Calculated properties

[ωB97M-V//ωB97X-D3(BJ)] the gas-phase dissociation Mo(NtBu)2Br⁺ → Mo(NtBu)2 + Br⁺ (remark: not checked against measurements; a ground state's spin is unsure): dissociation energy at 0 K = 8.45 eV